- ordered Hf0.5Ti0.5Ge (space group No. 51), (001) biaxial strain, ε = -1.5%: DFT (PBE) d_max from Hf to its first coordination shell 2.662 angstrom, strain component in the direction normal to (001) 1.513 %
- WHfO4 (space group No. 4), (001) biaxial strain, ε = +3%: DFT (PBE) d_max from Hf to its first coordination shell 2.215 angstrom, strain component in the direction normal to (001) -2.912 %
- ordered Zr0.5Hf0.5Cu (space group No. 51), P = 8 GPa: DFT (PBE) d_max from Hf to its first coordination shell 3.235 angstrom, volumetric change -5.690 %
- Hf2Zr3N5 (space group C2/m), +1.2% biaxial strain in the (010) plane: DFT (PBEsol) d_max from Hf to its first coordination shell 2.269 angstrom, strain component in the direction normal to (010) -0.859 %